Calculations on BiZr (Cmcm) (face: (0 0 1), rich: Bi) with r²SCAN yield a surface energy of the lowest termination of (001) at the Bi-rich limit of 0.67 J/m² and a work function of the lowest termination of (001) at the Bi-rich limit of 4.50 eV.